First-principles data

With DFT-PBE, we obtain for SrCuSb in P63/mmc (+2% uniaxial strain along [0001], other dimensions held) (remark: doubtful) a density of states within about 0.2 eV of the Fermi level of 0.092 states/eV per atom.